## silicon [Fd-3m], recoil event initiated on the silicon sublattice, PKA coordinated by 4 Si, 144-atom supercell, 0 K, recoil direction [0.33 0.32 1], 30° from the direction to a bonded neighbor, impact parameter 1.2 Å with the Si atom 2.0 Å ahead
r2SCAN molecular dynamics results
farthest excursion of the struck atom (after a recoil of 22.6 eV): 4.87 Å
farthest excursion of the struck atom (after a recoil of 24.8 eV): 5.89 Å

## silicon nitride, recoil event initiated on the silicon sublattice, β-Si$_{3}$N$_{4}$ type, site 4-fold coordinated by N, 182-atom simulation cell at 0 K, initial velocity ≈3° from one atom-to-neighbor bond vector, 3° from head-on with a bonded atom and 90° from the c-axis, N lying 1.7 Å along the initial line of flight and 0.1 Å off it
r2SCAN molecular dynamics results
farthest excursion of the struck atom (after a recoil of 11.9 eV): 0.64 Å
farthest excursion of the struck atom (after a recoil of 14.3 eV): 0.69 Å
farthest excursion of the struck atom (after a recoil of 17.2 eV): 0.75 Å
farthest excursion of the struck atom (after a recoil of 20.6 eV): 1.31 Å
farthest excursion of the struck atom (after a recoil of 22.6 eV): 1.33 Å
farthest excursion of the struck atom (after a recoil of 24.8 eV): 1.33 Å